{"formula": "Li2CeP2", "sg": "P-3m1", "xc": "r2SCAN", "electric field gradient (EFG) V_zz at phosphorus nuclei [×10²¹ V/m²]": 0.91, "phosphorus electric field gradient (EFG) asymmetry parameter": 0.00}
{"formula": "LiAc2TcO6", "sg": "P21/c", "xc": "r2SCAN", "electric field gradient (EFG) V_zz at lithium nuclei [×10²¹ V/m²]": 0.073, "lithium electric field gradient (EFG) asymmetry parameter": 0.83, "absolute value of the nuclear quadrupole coupling constant of lithium [MHz]": 0.071, "Li NQR frequency ν_NQR (highest line) [MHz]": 0.039, "electric field gradient (EFG) V_zz at actinium nuclei [×10²¹ V/m²]": -14.5, "actinium electric field gradient (EFG) asymmetry parameter": 0.35}
{"formula": "Rh5Be6Zn", "sg": "Immm", "xc": "r2SCAN", "electric field gradient (EFG) V_zz at zinc nuclei [×10²¹ V/m²]": -3.32, "zinc electric field gradient (EFG) asymmetry parameter": 0.95, "absolute value of the nuclear quadrupole coupling constant of zinc [MHz]": 9.81, "Zn NQR frequency ν_NQR (highest line) [MHz]": 2.62}
{"formula": "HfTi2Sn", "sg": "P4/mmm", "xc": "r2SCAN", "electric field gradient (EFG) V_zz at hafnium nuclei [×10²¹ V/m²]": -17.0, "hafnium electric field gradient (EFG) asymmetry parameter": 0.00, "absolute value of the nuclear quadrupole coupling constant of hafnium [MHz]": 1385, "Hf NQR frequency ν_NQR (highest line) [MHz]": 297, "electric field gradient (EFG) V_zz at titanium nuclei [×10²¹ V/m²]": -5.69, "titanium electric field gradient (EFG) asymmetry parameter": 0.01}
{"formula": "Ba8Rh2Au", "sg": "C2/m", "xc": "r²SCAN+rVV10", "electric field gradient (EFG) V_zz at rhodium nuclei [×10²¹ V/m²]": 4.37, "rhodium electric field gradient (EFG) asymmetry parameter": 0.54}
{"formula": "Ca2Bi", "sg": "I4/mmm", "xc": "r²SCAN+rVV10", "electric field gradient (EFG) V_zz at bismuth nuclei [×10²¹ V/m²]": -8.42, "bismuth electric field gradient (EFG) asymmetry parameter": 0.00, "absolute value of the nuclear quadrupole coupling constant of bismuth [MHz]": 85.9, "Bi NQR frequency ν_NQR (highest line) [MHz]": 14.3}
{"formula": "BaPtZnGe2", "sg": "I-4m2", "xc": "r2SCAN", "electric field gradient (EFG) V_zz at barium nuclei [×10²¹ V/m²]": -2.14, "barium electric field gradient (EFG) asymmetry parameter": 0.00, "absolute value of the nuclear quadrupole coupling constant of barium [MHz]": 12.2, "Ba NQR frequency ν_NQR (highest line) [MHz]": 6.10, "electric field gradient (EFG) V_zz at zinc nuclei [×10²¹ V/m²]": -0.61, "zinc electric field gradient (EFG) asymmetry parameter": 0.00}
{"formula": "HfTi2As2", "sg": "P4/mbm", "xc": "r2SCAN", "electric field gradient (EFG) V_zz at hafnium nuclei [×10²¹ V/m²]": -12.3, "hafnium electric field gradient (EFG) asymmetry parameter": 0.00, "absolute value of the nuclear quadrupole coupling constant of hafnium [MHz]": 999, "Hf NQR frequency ν_NQR (highest line) [MHz]": 214, "electric field gradient (EFG) V_zz at titanium nuclei [×10²¹ V/m²]": 2.98, "titanium electric field gradient (EFG) asymmetry parameter": 0.77}
{"formula": "SrMnInBr5", "sg": "C2/c", "xc": "r²SCAN+U+rVV10", "electric field gradient (EFG) V_zz at strontium nuclei [×10²¹ V/m²]": -4.35, "strontium electric field gradient (EFG) asymmetry parameter": 0.11, "absolute value of the nuclear quadrupole coupling constant of strontium [MHz]": 32.0, "Sr NQR frequency ν_NQR (highest line) [MHz]": 5.34, "electric field gradient (EFG) V_zz at manganese nuclei [×10²¹ V/m²]": -1.51, "manganese electric field gradient (EFG) asymmetry parameter": 0.65}
{"formula": "KNa2SbI6", "sg": "R3", "xc": "r²SCAN+rVV10", "electric field gradient (EFG) V_zz at potassium nuclei [×10²¹ V/m²]": 0.28, "potassium electric field gradient (EFG) asymmetry parameter": 0.00, "absolute value of the nuclear quadrupole coupling constant of potassium [MHz]": 0.401, "K NQR frequency ν_NQR (highest line) [MHz]": 0.201, "electric field gradient (EFG) V_zz at antimony nuclei [×10²¹ V/m²]": -0.40, "antimony electric field gradient (EFG) asymmetry parameter": 0.00}
{"formula": "Rb(H2SO4)(HSO4)", "sg": "P21/c", "xc": "r2SCAN", "electric field gradient (EFG) V_zz at rubidium nuclei [×10²¹ V/m²]": -2.25, "rubidium electric field gradient (EFG) asymmetry parameter": 0.15, "absolute value of the nuclear quadrupole coupling constant of rubidium [MHz]": 7.25, "Rb NQR frequency ν_NQR (highest line) [MHz]": 3.64}
{"formula": "C18H30CdN4O6S2", "sg": "P-1", "xc": "r²SCAN+rVV10", "electric field gradient (EFG) V_zz at cadmium nuclei [×10²¹ V/m²]": 11.8, "cadmium electric field gradient (EFG) asymmetry parameter": 0.60, "electric field gradient (EFG) V_zz at sulfur nuclei [×10²¹ V/m²]": 1.11, "sulfur electric field gradient (EFG) asymmetry parameter": 0.78, "absolute value of the nuclear quadrupole coupling constant of sulfur [MHz]": 1.86, "S NQR frequency ν_NQR (highest line) [MHz]": 1.02}